First-principles data

Crystal  Case  Functional  Remark  Result
amorphous indium-zinc oxide (1:2 In:Zn)  hydroxyl's O at interstitial H (charge +1)  r²SCAN with half a core hole  such values missed their lab check; a learned potential made the glass; some sites aren't minima in HSE06; some sites include a lasting rearrangement of the glass  chemical shift of the O K absorption edge onset relative to the same atom with no defect (top of the range over 27 sites) 2.59 eV; O K-edge onset shift std. dev. (1σ, 27 sites) 0.37 eV; shift of the O K-edge absorption onset relative to the same atom without the defect, mean over the 3 sites bonded to 2 In 2.06 eV; ΔE_onset at the O K absorption edge (same atom, with defect minus without), mean over the 6 sites with 2 In + 1 Zn coordination 1.92 eV; ΔE_onset at the O K absorption edge (same atom, with defect minus without), mean over the 9 sites with 1 In + 2 Zn coordination 2.11 eV; shift of the O K-edge absorption onset relative to the same atom without the defect, mean over the 6 sites bonded to 3 Zn 1.93 eV
hydrogen interstitial near the interface between orthorhombic HfO2(100) and amorphous Al2O3  host a-Al2O3, depth from interface 1: 3.5 Å, bonded neighbors: 1 O at q = +1, 2 Al at q = -1  DFT-HSE06  one site in one model; this method missed its lab check  isotropic 1H hyperfine parameter at the most spin-polarized atom in charge state 0 1073.5 MHz
bare Cu(111)  C atom (in C10H14CuO4; bonded to H and 2 C, and to Cu of the surface) of the adsorbed product of the step Cu(acac)2 → Cu(acac)* + acac*, coverage 1.14 per nm²  PBEsol ΔSCF on r²SCAN+rVV10 geometries  not checked against measurements; the product may have lower forms  XPS chemical shift of C 1s vs. C bonded to 4 H in CH4(g) (adsorbate-free surface work function added) -2.02 eV
amorphous Ga2O3  nearest metal to an H on metal at interstitial H (charge -1)  DFT-r2SCAN  such values missed their lab check; a learned potential made the glass; some sites aren't minima in HSE06; some sites include a lasting rearrangement of the glass; most sites probably have a lower form  mean magnitude of the ⁷¹Ga quadrupole coupling constant C_Q over the 3 sites bonded to 5 O and 1 H 22.3 MHz
CH2CHCH adsorbed on Ni-terminated δ-Ni2Si(100) (axes b < a < c) precovered with 8.6 SiCl per nm²  1.05 nm² cell  rev-vdW-DF2  the surface itself rearranges; the layer rearranges into a higher form than its reference, and a lower one may exist; the layer has a lower arrangement that the search missed  closest C(ads)–Si(surf) contact 1.89 Å; closest C(ads)–Ni(surf) contact 1.99 Å; max. C-H bond length (adsorbate) 1.10 Å; max. C-C bond length (adsorbate) 1.48 Å
gaseous MgCpCl  name: chloro(cyclopentadienyl)magnesium  binary-encounter-Bethe (BEB) theory on Hartree-Fock orbitals with an ωB97M-V threshold  not checked against measurements  E(σ_max) for electron-impact ionization 70 eV
amorphous indium-gallium oxide (1:2 In:Ga)  Ga atom (bonded to 5 O; 3.20 Å from the defect) at an O vacancy holding one H (charge -1; as H on metal; the missing O was bonded to 1 In and 2 Ga; nearest metals Ga at 1.6 Å, In at 1.7 Å, Ga at 2.1 Å, Ga at 3.2 Å and Ga at 3.8 Å)  LAK on r²SCAN geometries  such values missed their lab check; a learned potential made the glass; metals trap two of the electrons, and in HSE06 such forms are almost never as stable as charge +1  ⁷¹Ga quadrupole coupling C_Q (eQV_zz/h) 16.6 MHz
clean NiSi(010) slab (Miller indices referred to the Pnma cell with b shortest)  I atom (bonded to Si, and to Ni of the surface) of intact adsorbed SiI4, adsorbed at a surface density of 0.89 × 10¹⁴ per cm²  r²SCAN+rVV10  the thin slab distorts; the surface is metastable, as it has a lower form; partly dissociated, with a bond stretched by over 18%; at best metastable, as a reacted form is lower  bonded I–Si distance 2.72 Å; adsorbate–surface I–Ni bond length 2.58 Å; z − z(top heavy atom of the adsorbate-free surface) 2.4 Å
amorphous gallium-zinc oxide (1:5 Ga:Zn)  Zn atom (bonded to 4 O; 2.88 Å from the defect) at interstitial H (charge -1; as a hydroxyl; nearest metals Zn at 2.3 Å, Zn at 2.3 Å, Zn at 2.4 Å, Zn at 2.6 Å and Zn at 2.9 Å)  LAK on r²SCAN geometries  such values missed their lab check; a learned potential made the glass; it may ionize in a larger cell; metals trap two of the electrons, and in HSE06 such forms are almost never as stable as charge +1; includes a lasting rearrangement of the glass  C_Q(⁶⁷Zn) -15.4 MHz
transition state for H diffusion into the stepped Ru(10-15) surface  θ_H = 9.9 nm⁻² (10 atoms/cell), least-bound adatom between its lowest on-surface minimum and its lowest subsurface minimum at depth ≤ 2.15 Å, rest of the adlayer still adsorbed  rev-vdW-DF2  -  H z-coordinate relative to the top atoms of the clean slab (positive towards vacuum) -1.77 Å; shortest H–Ru distance 1.68 Å; nearest-neighbor H–H distance between this atom and the rest of the layer 2.89 Å; net Bader charge of H -0.19 e
octafluorocyclobutane adsorbed on hydroxylated monoclinic HfO2(001), with 7.6 bridging OH per nm²  molecular adsorbate, areal density 0.95 nm⁻²  HSE06-D3//r²SCAN+rVV10  not checked against measurements  E_ads (negative for stable adsorption) -0.38 eV
GaAs(110) slab, initially bare, with H surface coverage of 4.4 atoms per square nanometre  surface area of 1.35 nm² per cell  r²SCAN+rVV10  -  broken back-bond count per simulation cell 0